SrTiO3 (perovskite, 8 f.u. cell, 1 La in place of Sr, 1 N in place of O) (lowest arrangement found, stress-free, space group P1) was studied in r²SCAN+rVV10 (remark: not checked against measurements), where its calculated band gap equals 1.84 eV.

Within r²SCAN, charge-compensated Zn-doped tetragonal ZrO2 (P42/nmc) with Zn on 3.12% of cation sites and vacancies on 1.56% of O sites (clamped to the polar phase's (111) plane at 0% biaxial strain, in its own lowest orientation, one quasi-random Zr31ZnO63 cell) (remark: not checked against measurements) is found to have a calculated band gap (counting any defect levels) of 4.43 eV.

charge-compensated Mg-doped tetragonal Hf0.5Zr0.5O2 (P42/nmc) with Mg on 3.12% of cation sites and vacancies on 1.56% of O sites (clamped to the polar phase's (111) plane at +3% biaxial strain, in its own lowest orientation, one quasi-random Zr16Hf15MgO63 cell) was studied in r²SCAN (remark: not checked against measurements; the tetragonal cell is distorted, and is tetragonal only on average), where its calculated band gap (counting any defect levels) equals 4.48 eV.

anatase TiO2 co-doped with 1 Zn and 2 Sb on Ti sites per 8 formula units (lowest arrangement found, stress-free, space group P2) was studied in HSE06 on r²SCAN+rVV10 geometries (remark: not checked against measurements), where its calculated band gap equals 3.83 eV.